DFT results

An O atom (bonded to 3 In and 1 Ga; 3.63 Å from the defect) at an O vacancy (charge +2; the missing O was bonded to 3 In and 1 Ga; nearest metals Ga at 2.1 Å, In at 2.3 Å, In at 2.6 Å, In at 2.6 Å and Ga at 3.3 Å) in low-density amorphous InGaZnO$_4$ (5.53 g/cm³) was studied in r²SCAN (remark: such values missed their lab check; a learned potential made the glass; includes a lasting rearrangement of the glass), where its quadrupole coupling C_Q of ¹⁷O equals 1.60 MHz and its field-gradient asymmetry η equals 0.70.